crystal & space group & case & method & conduction band minimum below the vacuum level [eV] \\
\hline
Ga2Te5 & I4/m & (100) slab, d_slab = 11.8 Å & DFT-PBEsol & 4.37 \\
PbCl2-type BaCl2 & - & (010) slab, d_slab = 9.4 Å & HSE06@PBE & 1.52 \\